When a primary Sb recoil in AlSb (aluminum antimonide) (F-43m) (bonded to 4 Al, 144-atom cell at 0 K, kicked about 3° off [-1-1-1], 3° from pointing at a bonded neighbour, on a line that passes 0.1 Å from the Al atom 2.7 Å ahead) is calculated with r²SCAN molecular dynamics (remark: not checked against measurements; the damage lies in a narrow window, as a stronger kick left none; from the kinematics of one head-on collision with a free atom), the kinematic threshold energy E_th of incident Xe ions for any lasting lattice damage is 10.4 eV and the minimum electron kinetic energy to reach the recoil threshold for any residual lattice damage is 411 keV.
When a primary Ga recoil in GaN (gallium nitride) (P63mc) (wurtzite structure, bonded to 4 N, 192-atom cell at 0 K, kicked along [0.78 0.11 -0.89 -1], 52° from pointing at a bonded neighbour, on a line that passes 1.1 Å from the Ga atom 4.4 Å ahead) is calculated with r²SCAN molecular dynamics (remark: not checked against measurements; from the kinematics of one head-on collision with a free atom), the kinematic threshold energy E_th of incident Xe ions for any lasting lattice damage is 31.3 eV and the minimum electron kinetic energy to reach the recoil threshold for any residual lattice damage is 577 keV.